Simulation summary

Q: What does DFT (PBE) give for a (100)-oriented surface of SnOsS in Pmn2_1 (4.6 Å slab)?
A: The work function is 4.29 eV.

Task: estimate the optB88-vdW result for neutral antisite lead on the sulfur sublattice in galena (lead sulphide) in Fm-3m (periodic cell with 32 atoms).
Answer: theoretical gap between filled and empty levels 0.000 eV

Task: estimate the PET-OMat-S (machine-learned potential) result for a neutral arsenic-site vacancy in AlIn2P2As in P3m1 (24-atom supercell, elemental reference states).
Answer: defect formation energy 1.81 eV

Task: estimate the PBE+D3 result for a neutral S-on-Al antisite (next to 1 Al and 3 Se) in Al2SeS in P-6m2 (72-atom cell) (remark: doubtful: the moment doesn't fit the electron count, so bands are partly filled on this k-mesh).
Answer: net spin moment of the cell 0.725 μB and largest spin moment on one atom 0.189 μB

Task: estimate the DFT (PBEsol) result for N substituting for B (site 2 of 4) in WMoB4 in R3m (1 in 16) (remark: doubtful: it includes the strain energy of another functional's geometry).
Answer: substitution energy 2.11 eV

Task: estimate the DFT (PBEsol) result for a neutral zinc-site vacancy in ordered Mg0.25Cd0.5Zn0.25O in P3m1 (32-atom supercell, elemental reference states).
Answer: defect formation energy 5.71 eV

Task: estimate the HSE06@PBE result for a (110)-oriented surface of NaSi2N3 in Cmc2_1 (14.3 Å slab).
Answer: theoretical band gap 4.33 eV

Task: estimate the LDA (VWN) result for a (110)-oriented surface of B2 PdMn in Pm-3m (13.0 Å slab) (remark: not the ground state; doubtful: it includes the strain energy of another functional's geometry).
Answer: surface energy 1.73 J/m²

Task: estimate the TPSS result for the (001) surface of karrooite (MgTi2O5) in Cmcm (10.1 Å film).
Answer: theoretical band gap 2.32 eV
As measured, bulk MgTi2O5 (pseudobrookite, Cmcm) has a band gap of 3.4 eV.

Task: estimate the DFT (PBE) result for neutral antisite sodium on the titanium sublattice (6-fold site) in NBT in R3 (30-atom supercell, elemental reference states).
Answer: defect formation energy 8.70 eV

Task: estimate the HSE06@PBE result for a film with its surfaces parallel to the (001) planes of silicon dioxide (ca. 7 Å thick, outermost oxygen exchanged for sulfur).
Answer: theoretical smallest direct gap 4.163 eV

Q: What does DFT (PBEsol) give for a sheet of InI in Cmcm (3 layers)?
A: The ionization potential is 4.75 eV.

Task: estimate the WC result for SbTe2 in P-3m1.
Answer: density of states within about 0.4 eV of the Fermi level 0.542 states/eV per atom

Q: What does DFT (r2SCAN) give for Zr2N2ClBr in R3m?
A: The hole mass (harmonic mean over directions) is 0.994 m_e.

Task: estimate the DFT-LDA result for the (100) surface of HfTiGe2Si2 in C2 (8.8 Å film).
Answer: density of states within about 0.2 eV of the Fermi level 0.515 states/eV per atom

Q: What does DFT (PBEsol) give for a (11-20)-oriented surface of wurtzite gallium(III) arsenide (8.0 Å slab)?
A: The electron affinity is 3.84 eV.
Experiment gives GaAs (F-43m) an electron affinity of 4.07 eV (300 K).